We ran PBEsol on the (010) face of AgCoCu3 (Imm2, No. 44) (5.4 Å thin film) and found that its magnetic moment per atom is 0.36 μ_B/atom.

We ran PBEsol on P_C in CTi2Zr (P63/mmc, No. 194) (25% P doping) and found that its DOS within ~0.4 eV of E_F is 0.902 states/eV per atom.

We ran MACE-MPA-0+D3(BJ) (machine-learned potential) on MgZnHf2O6 (R3) and found that its bulk modulus B is 165 GPa.

When the (010) surface of HfSnO4 (Cmmm) (6.8 Å film) is calculated with PBEsol, the calculated E_gap is 2.68 eV.